Na2GaAlO4 (P-3m1) was studied in PBEsol, where its calculated energy gap equals 1.35 eV.

Within rSCAN, MnAu2 (I4/mmm) is found to have a magnetic moment per atom of 1.40 μ_B/atom. When MnAu2 (I4/mmm) is measured, the saturation moment per atom is 1.13 μB (tetragonal, in a saturating field, field-induced ferromagnetic state, fields up to 300 kOe, pulsed-field magnetization).